* tetragonal NiPt2Mg in I4/mmm: PBEsol density of states within about 0.2 eV of the Fermi energy 1.027 states/eV per atom, ⟨v_F⟩ 2.544 10⁵ m/s, spin polarization P close to the Fermi level -58.82 %, G_VRH 76.51 GPa, isotropic Young's modulus in the Voigt–Reuss–Hill (VRH) scheme 201.9 GPa, C11 261.4 GPa
* cubic Cu4MnZr in F-43m: PET-OMat-S (machine-learned potential) Poisson's ratio (Voigt–Reuss–Hill average) 0.307, polycrystalline P-wave velocity 4.796 km s⁻¹, transverse elastic wave velocity in the polycrystal 2.531 km s⁻¹, Debye temperature from elastic constants 350.4 K
* tetragonal SnPtRuSc in I-4m2, (100) face, 6.4 Å thin film: r²SCAN+SOC density of states within about 0.2 eV of the Fermi energy 0.708 states/eV per atom
* AgCu4Al3 in Pmma, neutral B interstitial, 32-atom cell: OFR2 density of states within about 0.4 eV of the Fermi energy 0.220 states/eV per atom
* monoclinic ordered Mg0.5Cd0.5Te in Cm, (010) face, 6.9 Å thin film: HSE06 average nearest-neighbor distance 2.762 Å, vertical distance between the film's topmost and bottommost nuclei 4.976 Å, minimum nearest-neighbour distance 2.727 Å
* tetragonal ZnCa2NAs in P4/mmm, Si(As), 1/6 substitution: r²SCAN+SOC substitution energy E_sub 2.25 eV
* Sn2HfS6, Bi(Sn) in a sheet, 1/8 substitution: r2SCAN (remark: doubtful) total spin moment m_s of the cell 0.500 μB, maximum atom-resolved spin moment 0.046 μB
* tetragonal AlCu2BS4 in I-4, (100) face, 10.1 Å thin film: MS1 calculated band-gap energy 1.15 eV
* orthorhombic IrGe in Pnma, (100) face, 5.6 Å thin film: LDA (remark: doubtful: it includes the strain energy of another functional's geometry) surface energy 2.51 J/m²
* tetragonal PtFe4 in I4/m, (110) face, 9.2 Å thin film: PBEsol magnetic moment per atom 2.30 μ_B/atom
* trigonal ZnPbTe2 in P3m1, two-dimensional structure, 1 ML: HSE06+D3 (remark: doubtful) electron affinity (EA) 4.03 eV
* paramontroseite VO2, Pb(V), 1/8 substitution: TM density of states within about 0.4 eV of the Fermi energy 0.379 states/eV per atom, spin polarization P close to the Fermi level 82.45 %, total spin moment m_s of the cell 5 μB, maximum atom-resolved spin moment 1.029 μB